At the r2SCAN+D3 level, Ge–Si–Se glass (14 at.% Ge, 18 at.% Si and 68 at.% Se) (remark: a learned potential made the glass) shows a ΔEf of -0.293 eV/atom.
According to DFT-r2SCAN, aluminum silicon scandium oxide glass (Si/(Al+Si+Sc) = 0.34, Sc/(Al+Si+Sc) = 0.09) (remark: a learned potential made the glass) has a ΔEf of -3.093 eV/atom.
According to r2SCAN+D3, amorphous Ge28Te72 (remark: a learned potential made the glass) has a ΔEf of 0.059 eV/atom.
According to DFT-r2SCAN, MgSiON glass (25.2 at.% Mg, 17.5 at.% Si, 51.6 at.% O and 5.7 at.% N) (remark: a learned potential made the glass) has a ΔEf of -2.730 eV/atom.
At the DFT-r2SCAN level, SiScAlON glass (23.6 at.% Si, 10.8 at.% Sc, 3 at.% Al, 51.9 at.% O and 10.6 at.% N) (remark: a learned potential made the glass) shows a ΔEf of -2.777 eV/atom.
At the DFT-r2SCAN level, SiScTiTaON glass (27.2 at.% Si, 5.7 at.% Sc, 2.6 at.% Ti, 2.3 at.% Ta, 39.2 at.% O and 23 at.% N) (remark: a learned potential made the glass) shows a ΔEf of -2.262 eV/atom.
According to DFT-r2SCAN, SiTaON glass (29.6 at.% Si, 5.6 at.% Ta, 48 at.% O and 16.8 at.% N) (remark: a learned potential made the glass) has a ΔEf of -2.332 eV/atom.
At the DFT-r2SCAN level, SiMgON glass (23.8 at.% Si, 18.7 at.% Mg, 40.3 at.% O and 17.3 at.% N) (remark: a learned potential made the glass) shows a ΔEf of -2.324 eV/atom.
At the DFT-r2SCAN level, SiMgON glass (29 at.% Si, 7.7 at.% Mg, 58.2 at.% O and 5.1 at.% N) (remark: a learned potential made the glass) shows a ΔEf of -2.726 eV/atom.
According to DFT-r2SCAN, aluminum yttrium silicon oxide glass (Y/(Al+Y+Si) = 0.32, Si/(Al+Y+Si) = 0.11) (remark: a learned potential made the glass) has a ΔEf of -3.329 eV/atom.
According to DFT-r2SCAN, SiSrTiON glass (27.3 at.% Si, 5.4 at.% Sr, 3.2 at.% Ti, 59.6 at.% O and 4.5 at.% N) (remark: a learned potential made the glass) has a ΔEf of -2.847 eV/atom.
At the r2SCAN+D3 level, Ge–Si–Te–S glass (20 at.% Ge, 14 at.% Si, 38.3 at.% Te and 27.7 at.% S) (remark: a learned potential made the glass) shows a ΔEf of -0.191 eV/atom.